Calculated properties

[PBEsol] Pb₂SbAsO₄I₂ (space group Amm2, no. 38) (remark: doubtful: the cell and its end members may not have kept one structure): formation energy referenced to the Cmcm phases of PbSbO₂I and PbAsO₂I = 5.255 meV atom⁻¹